First-principles data

[rSCAN] La3MgO (Pm-3m): density of states N(E) averaged over approximately EF ± 0.2 eV = 0.729 states/eV per atom
[rVV10] HgSeSnTe (Amm2): lowest zone-center optical phonon frequency (negative if imaginary) = 25.27 cm^-1
[BLYP] Sc4IrCo (P4/mmm) (remark: doubtful): density of states N(E) averaged over approximately EF ± 0.2 eV = 0.905 states/eV per atom
[DFT (PBEsol)] AsCdCs2H (P21/m) (remark: doubtful): harmonic average of the effective mass of holes over crystal directions = 2.503 mₑ
[SevenNet-l3i5 (machine-learned potential)] K2PbZn2S4 (C2/m): incompressibility = 25 GPa
[r²SCAN+rVV10] Hf2MoSe6 (C2/m): magnetic moment per atom = 0.23 Bohr magnetons per atom
[PET-OMAD-S+D3(BJ) (machine-learned potential)] Ga2SeTe (P-3m1), external pressure of 8 GPa: cell volume per atom = 22.0 Å^3/atom
[RPA@r²SCAN] CoNi2PtSi5 (P3m1): formation enthalpy = -0.25 eV/atom